## RaAgAu in P-6m2
PBEsol with the coupling to phonons results
linear specific heat coefficient: 2.55 mJ/(mol K²)

## Mn3SeS2 in I4/mmm, tetragonal
r²SCAN+rVV10 results
V/N: 18 Å^3/atom

## ilmenite-type VMnO3 in P-1, triclinic
r²SCAN+U results
magnetization: 0.00 T

## Li2NH2Br in Cmm2, orthorhombic
HSE06+D3 results
calculated energy gap: 5.4 eV

## InAg2Mg2 in R3m, rhombohedral
DFT-PBEsol results
modulus of rigidity: 19 GPa
elastic modulus (E): 52 GPa

## Tl2K2RbCl5 in Immm, orthorhombic
the Bethe-Salpeter equation (on r²SCAN's bands) results
total oscillator strength f_tot of the first bright exciton: 1.24 per nm³
exciton singlet–triplet splitting: 351.5 meV
first bright exciton's oscillator strength in its most strongly absorbed polarisation: 3.7 per nm³
BSE binding energy of the lowest singlet exciton: 0.788 eV
energy of the first bright exciton relative to the lowest singlet exciton: 0.000 meV

## In2PdTe3 in R-3m, rhombohedral
linear response in PBEsol results
electron-phonon coupling parameter λ_el-ph: 0.70

## RhYH3 in Cmcm, orthorhombic
DFT (r2SCAN) results
volumetric mass density: 6.45 g/cm3
signed distance to the hull of all other phases (positive above): -72 meV/atom
cohesive energy (E_coh): 4.01 eV/atom
total DOS at the Fermi energy: 0.10 per eV per atom

## ZnBr3Cl in P21/m, monoclinic
DFT (r2SCAN) results
ε_∞ (r2SCAN): 3.96

## BaAlBO3F2 in P-62c, hexagonal
DFT (r2SCAN) results
formation energy: -3.5 eV/atom

## SrLiBr3 in Cmcm, orthorhombic
DFT (r2SCAN) results
remark: without LO-TO splitting
highest Γ-point phonon frequency: 318 cm^-1

## Sc2TiO5 in Cmcm
hybrid DFT (HSE06) results
calculated smallest direct gap: 5.01 eV